We ran DFT-r2SCAN on RbTi(SO4)2 in C2/m and found that its maximum on-site magnetic moment is 0.72 μ_B, its net magnetization is 0.06 T and its min(E_non-FM) − E_FM is 2 meV per magnetic atom.